DFT-r2SCAN gives Si-doped MgZnO2 (Pmc2₁) with 3.12% of the Mg sites replaced by Si (6.6×10²⁰ cm⁻³) (ordered alloy, neutral dopants in a periodic supercell, undoped r2SCAN lattice parameters) (remark: not checked against measurements) a mean normal strain (εxx + εyy + εzz)/3 on freeing the cell of 0.121 %, a Δa/a₀ on relaxing the cell of 0.002 %, a free-cell lattice strain along b of 0.100 %, a c-axis lattice strain upon cell relaxation of 0.262 %, a doping-induced linear strain coefficient β (ε = βN) of 1.83 Å³ and a computed shift in band-gap energy when only the dopants' lattice strain is included of -0.015 eV. r2SCAN+rVV10 predicts that 2H-MoTe2 (P63/mmc) with a substitutional N_Te density of 4.1×10²⁰ cm⁻³ (1.56% of the Te sublattice) (charge-neutral periodic doped supercell of the layered bulk, at the pristine r2SCAN+rVV10 lattice parameters) (remark: not checked against measurements) has a mean normal strain (εxx + εyy + εzz)/3 on freeing the cell of -0.165 %, a c-axis lattice strain upon cell relaxation of 0.040 %, a stress-free strain perpendicular to c of -0.267 %, a doping-induced linear strain coefficient β (ε = βN) of -4.06 Å³ and a computed shift in band-gap energy when only the dopants' lattice strain is included of 0.009 eV. DFT-r2SCAN predicts that the F-43m phase of GaP with Zn-for-Ga substitution at 6.25% of the Ga positions (doping level 1.5×10²¹ cm⁻³) (periodic dopants in charge state q = 0, undoped lattice parameters from r2SCAN) (remark: not checked against measurements) has a mean normal strain (εxx + εyy + εzz)/3 on freeing the cell of -0.077 %, a doping-induced linear strain coefficient β (ε = βN) of -0.50 Å³ and a computed shift in band-gap energy when only the dopants' lattice strain is included of -0.004 eV. DFT-r2SCAN predicts that the F-43m CdTe host with copper incorporated at 3.12% of the cadmium lattice positions (4.5×10²⁰ cm⁻³) (host at its undoped r2SCAN+rVV10 lattice constants, with regularly spaced neutral dopants) (remark: not checked against measurements) has a mean normal strain (εxx + εyy + εzz)/3 on freeing the cell of -0.364 %, a doping-induced linear strain coefficient β (ε = βN) of -8.07 Å³ and a computed shift in band-gap energy when only the dopants' lattice strain is included of 0.035 eV.